## triclinic TaAsO4 in P-1, triclinic
r²SCAN results
∂Eg/∂p: -3.0 meV/GPa
calculated band gap volume deformation potential: 0.17 eV
K: 55.7 GPa

## trigonal ordered Mg0.2Zn0.8Te in P3m1, trigonal
r2SCAN+rVV10 results
∂Eg/∂p: 78.7 meV/GPa
calculated band gap volume deformation potential: -3.82 eV
calculated volume deformation potential of the minimum direct band gap: -3.82 eV
K: 48.5 GPa

## Ca3Al3SbSi2O14 in P321
r²SCAN results
∂Eg/∂p: 46.2 meV/GPa
calculated band gap volume deformation potential: -5.38 eV
calculated volume deformation potential of the minimum direct band gap: -5.02 eV
K: 117 GPa

## cubic RbPbCl3
r2SCAN+rVV10 results
∂Eg/∂p: -180 meV/GPa
calculated band gap volume deformation potential: 4.70 eV
calculated volume deformation potential of the minimum direct band gap: 4.70 eV
K: 26.1 GPa

## monoclinic InRuO4 in P21/c, monoclinic
r²SCAN results
∂Eg/∂p: -3.6 meV/GPa
calculated band gap volume deformation potential: 0.69 eV
calculated volume deformation potential of the minimum direct band gap: 0.42 eV
volume dependence of the magnetic moment, ∂ln m/∂ln V: 0.59
K: 195 GPa

## monoclinic Ba7Ir6O19 in C2/m, monoclinic
r²SCAN results
∂Eg/∂p: 1.4 meV/GPa
calculated band gap volume deformation potential: -0.15 eV
calculated volume deformation potential of the minimum direct band gap: -0.61 eV
volume dependence of the magnetic moment, ∂ln m/∂ln V: 0.27
K: 110 GPa

## Sn2(SO4)F2·H2O in P21/c
r2SCAN+rVV10 results
∂Eg/∂p: -25.2 meV/GPa
calculated band gap volume deformation potential: 0.63 eV
calculated volume deformation potential of the minimum direct band gap: 0.60 eV
K: 24.8 GPa

## orthorhombic CdGeAsP in I212121, orthorhombic
r²SCAN results
∂Eg/∂p: 91.4 meV/GPa
calculated band gap volume deformation potential: -6.15 eV
calculated volume deformation potential of the minimum direct band gap: -6.15 eV
K: 67.3 GPa

## monoclinic ordered Sr0.5Ca2.5Sb2 in C2/m, monoclinic
r2SCAN+rVV10 results
∂Eg/∂p: -208 meV/GPa
calculated band gap volume deformation potential: 5.46 eV
calculated volume deformation potential of the minimum direct band gap: 3.62 eV
K: 26.2 GPa

## orthorhombic YTaIr2Sb2 in Pmn21, orthorhombic
r²SCAN results
∂Eg/∂p: -3.7 meV/GPa
calculated band gap volume deformation potential: 0.53 eV
K: 144 GPa

## Ca2ZnMoN4 in Pmn21
r²SCAN results
∂Eg/∂p: 17.2 meV/GPa
calculated band gap volume deformation potential: -1.80 eV
calculated volume deformation potential of the minimum direct band gap: -2.00 eV
K: 105 GPa

## monoclinic NiTaO4 in P2/c, monoclinic
r2SCAN+U results
∂Eg/∂p: 18.7 meV/GPa
calculated band gap volume deformation potential: -3.49 eV
calculated volume deformation potential of the minimum direct band gap: -3.57 eV
volume dependence of the magnetic moment, ∂ln m/∂ln V: 2.33
K: 187 GPa

## tetragonal C4H6FN3Zn in I-42d, tetragonal
r2SCAN+rVV10 results
∂Eg/∂p: -99.1 meV/GPa
calculated band gap volume deformation potential: 3.86 eV
calculated volume deformation potential of the minimum direct band gap: 3.89 eV
K: 38.9 GPa

## orthorhombic KVO3 in Pbcm, orthorhombic
r²SCAN results
∂Eg/∂p: 1.8 meV/GPa
calculated band gap volume deformation potential: -0.06 eV
calculated volume deformation potential of the minimum direct band gap: -0.14 eV
K: 31.9 GPa
measured: bulk modulus = 84.7 GPa (single crystal, linear P-V fit, diamond-anvil single-crystal XRD)

## triclinic CuSeO3 in P-1, triclinic
r²SCAN results
∂Eg/∂p: 29.9 meV/GPa
calculated band gap volume deformation potential: -0.49 eV
calculated volume deformation potential of the minimum direct band gap: -0.18 eV
volume dependence of the magnetic moment, ∂ln m/∂ln V: 0.02
K: 16.3 GPa

## orthorhombic Ga2GeSe4 in Cccm, orthorhombic
r²SCAN results
∂Eg/∂p: 0.7 meV/GPa
calculated band gap volume deformation potential: -0.03 eV
K: 39.6 GPa